Calculated properties

Y₄Os₃Ga₅ in Amm2, no. 38 by GGA-PBE → net spin moment 0.00 μ_B/atom
MgBe₂B₂N₄ in P4/m, no. 83 by GGA-PBE → net spin moment 0.00 μ_B/atom